Simulation summary

* gaseous iodomethane (CH3I), C atom (bonded to 3 H and I), isolated molecule: PBEsol ΔSCF on r2SCAN+rVV10 geometries C 1s core ionization energy (vacuum-level reference, calibrated using one measured peak) 291.65 eV, carbon 1s core-electron binding energy shift (ΔCEBE) from C bonded to 4 H in gaseous CH$_{4}$ 0.81 eV
* (101) surface of α-cristobalite SiO$_{2}$ with a single-silanol density of 4.9 nm⁻², C atom (in C9H17HfN2O3; bonded to 3 H and N; one of 4 alike) of the adsorbed product of the step O-Hf(C5H5)(NMe2)2* + O3 → O-Hf(NMe2)2(C5H5O3)* (earlier: HfCp(NMe2)3 binds at O-H and loses NMe2 as HNMe2), coverage 0.61 × 10¹⁴ cm⁻²: r2SCAN ΔSCF on r2SCAN+rVV10 geometries (remark: its lab check passed, but had no case like this; the product may have lower forms) C 1s XPS binding energy referred to the vacuum level of the surface before adsorption and calibrated to a single measured peak 291.06 eV
* (NH$_{2}$ + H)/Si(100)-(2×1) (one pair per dimer, all NH$_{2}$ on one side of the row), C atom (bonded to 3 H and Al; one of 2 alike) of intact adsorbed AlMe2Cl, coverage 0.85 × 10¹⁴ cm⁻²: r2SCAN ΔSCF on r2SCAN+rVV10 geometries (remark: its lab check passed, but had no case like this) C 1s XPS binding energy referred to the vacuum level of the surface before adsorption and calibrated to a single measured peak 287.59 eV
* clean Pt(111) surface, C atom (in C8H10O2Ru; bonded to O and Ru, and to Pt of the surface; one of 2 alike) of the adsorbed product of the step Ru(dmbd)(CO)3 → Ru(dmbd)(CO)2* + CO* (dmbd = 2,3-dimethylbutadiene), coverage 0.94 × 10¹⁴ cm⁻²: r2SCAN ΔSCF on r2SCAN+rVV10 geometries (remark: its lab check passed, but had no case like this; the program warned about the relaxation's electronic state; the product may have lower forms) C 1s binding energy (referenced to the Fermi level, calibrated to one measured line) 285.81 eV
* bare alpha-Al$_{2}$O$_{3}$ (0001), C atom (bonded to 3 H and N; one of 4 alike) of intact adsorbed SiMe2(NMe2)2, coverage 0.73 × 10¹⁴ cm⁻²: HSE06 ΔSCF on r2SCAN+rVV10 geometries (remark: its lab check passed, but had no case like this; at best metastable, as a reacted form is lower) C 1s XPS binding energy referred to the vacuum level of the surface before adsorption and calibrated to a single measured peak 291.44 eV
* clean monoclinic HfO$_{2}$($\bar{1}$11) surface, C atom (in C2H3O2; bonded to 3 H and C) of reacted acetic acid (split into C2H3O2 (on Hf) and H (on O)), coverage 0.76 × 10¹⁴ cm⁻²: r2SCAN ΔSCF on r2SCAN+rVV10 geometries (remark: its lab check passed, but had no case like this; other products may be lower) C 1s XPS binding energy referred to the vacuum level of the surface before adsorption and calibrated to a single measured peak 290.52 eV
* Mo(110), with half a layer of O in threefold hollows (2×1), C atom (in C2H5Zn; bonded to 2 H, C and Zn) of reacted ZnEt2 (split into C2H5Zn (on Mo) and C2H5 (on Mo)), coverage 0.89 per nm²: PBEsol ΔSCF on r2SCAN+rVV10 geometries (remark: its lab check passed, but had no case like this; other products may be lower) C 1s binding energy (referenced to the Fermi level, calibrated to one measured line) 283.30 eV
* clean Ru(0001) surface, C atom (in C8H10O2Ru; bonded to 2 H, C and Ru; one of 2 alike) of the adsorbed product of the step Ru(dmbd)(CO)3 → Ru(dmbd)(CO)2* + CO* (dmbd = 2,3-dimethylbutadiene), coverage 0.99 × 10¹⁴ cm⁻²: r2SCAN ΔSCF on r2SCAN+rVV10 geometries (remark: its lab check passed, but had no case like this; the product may have lower forms; a charge-transfer final state, so the main line may lie higher) C 1s binding energy (referenced to the Fermi level, calibrated to one measured line) 283.60 eV